We ran r2SCAN on a free-standing 1.3 nm diameter [100] nanowire of Al3Sc (Pm-3m) (32 atoms per repeat, as Al24Sc8) and found that its mean change in bond length after relaxation, relative to the as-cut structure is -0.6 % and its maximum internuclear distance across the wire is 11.8 Å.
We ran PBEsol on a free-standing 1.05 nm diameter [0001] nanowire of Co (P63/mmc) (33 atoms per repeat) and found that its mean change in bond length after relaxation, relative to the as-cut structure is -1.2 % and its maximum internuclear distance across the wire is 9.7 Å.
When a free-standing 1.23 nm diameter [2-1-10] nanowire of Os (P63/mmc) (23 atoms per repeat) is calculated with r2SCAN (remark: magnetic here, unlike the bulk, perhaps spuriously), the mean change in bond length after relaxation, relative to the as-cut structure is -1.4 % and the maximum internuclear distance across the wire is 10.9 Å.
When a freestanding [110]-oriented nanowire, 0.46 nm in diameter, of cubic Al (aluminium) (Fm3̄m) (3-atom repeat unit) is calculated with r2SCAN, the mean change in bond length after relaxation, relative to the as-cut structure is -1.0 % and the maximum internuclear distance across the wire is 2.7 Å.
We ran r2SCAN on a freestanding [001]-oriented nanowire, 0.83 nm in diameter, of tetragonal CuAl₂ (copper dialuminide) (I4/mcm) (18 atoms per unit cell, composition Al₁₂Cu₆) and found that its mean change in bond length after relaxation, relative to the as-cut structure is -1.0 % and its maximum internuclear distance across the wire is 7.1 Å.
We ran r2SCAN on a freestanding [110]-oriented nanowire, 0.62 nm in diameter, of cubic CoSi₂ (cobalt disilicide) (Fm3̄m) (9 atoms per unit cell, composition Co₃Si₆) (remark: magnetic here, unlike the bulk, perhaps spuriously) and found that its mean change in bond length after relaxation, relative to the as-cut structure is -1.4 % and its maximum internuclear distance across the wire is 4.8 Å.
We ran r2SCAN on a free-standing 0.87 nm diameter [100] nanowire of Au (Fm-3m) (14 atoms per repeat) (remark: partly reconstructed from the ideal cut) and found that its mean change in bond length after relaxation, relative to the as-cut structure is 2.3 % and its maximum internuclear distance across the wire is 7.4 Å.
We ran PBEsol on a freestanding [111]-oriented nanowire, 0.84 nm in diameter, of cubic CoAl (cobalt monoaluminide) (Pm3̄m) (24 atoms per unit cell, composition Al₁₂Co₁₂) and found that its mean change in bond length after relaxation, relative to the as-cut structure is -1.1 % and its maximum internuclear distance across the wire is 6.9 Å.
When a freestanding [111]-oriented nanowire, 0.42 nm in diameter, of cubic Mo₃Si (trimolybdenum silicide) (Pm3̄n) (8 atoms per unit cell, composition Mo₆Si₂) is calculated with r2SCAN (remark: partly reconstructed from the ideal cut), the mean change in bond length after relaxation, relative to the as-cut structure is -1.5 % and the maximum internuclear distance across the wire is 2.6 Å.
When a freestanding [100]-oriented nanowire, 1.26 nm in diameter, of tetragonal WSi₂ (tungsten silicide) (I4/mmm) (30 atoms per unit cell, composition W₁₀Si₂₀) is calculated with r2SCAN, the mean change in bond length after relaxation, relative to the as-cut structure is -1.1 % and the maximum internuclear distance across the wire is 11.8 Å.
We ran r2SCAN on a freestanding [110]-oriented nanowire, 1.33 nm in diameter, of cubic Ta (tantalum metal) (Im3̄m) (36-atom repeat unit) (remark: magnetic here, unlike the bulk, perhaps spuriously) and found that its mean change in bond length after relaxation, relative to the as-cut structure is -2.1 % and its maximum internuclear distance across the wire is 12.0 Å.
When a freestanding [111]-oriented nanowire, 0.99 nm in diameter, of cubic Cu (copper) (Fm3̄m) (42-atom repeat unit) is calculated with r2SCAN, the mean change in bond length after relaxation, relative to the as-cut structure is -1.2 % and the maximum internuclear distance across the wire is 8.8 Å.
We ran r2SCAN on a freestanding [110]-oriented nanowire, 0.8 nm in diameter, of cubic W (wolfram) (Im3̄m) (14-atom repeat unit) (remark: magnetic here, unlike the bulk, perhaps spuriously) and found that its mean change in bond length after relaxation, relative to the as-cut structure is -3.5 % and its maximum internuclear distance across the wire is 7.4 Å.
We ran r2SCAN on a freestanding [110]-oriented nanowire, 1.52 nm in diameter, of cubic RhAl (rhodium aluminide) (Pm3̄m) (58 atoms per unit cell, composition Al₂₉Rh₂₉) (remark: magnetic here, unlike the bulk, perhaps spuriously) and found that its mean change in bond length after relaxation, relative to the as-cut structure is -1.0 % and its maximum internuclear distance across the wire is 14.3 Å.
We ran r2SCAN on a freestanding [111]-oriented nanowire, 1.31 nm in diameter, of cubic Ag (elemental silver) (Fm3̄m) (55-atom repeat unit) and found that its mean change in bond length after relaxation, relative to the as-cut structure is -0.9 % and its maximum internuclear distance across the wire is 11.8 Å.
We ran r2SCAN on a freestanding [001]-oriented nanowire, 1.07 nm in diameter, of orthorhombic NiSi (nickel monosilicide) (Pnma) (42 atoms per unit cell, composition Ni₂₁Si₂₁) (remark: partly reconstructed from the ideal cut) and found that its mean change in bond length after relaxation, relative to the as-cut structure is -0.1 % and its maximum internuclear distance across the wire is 10.6 Å.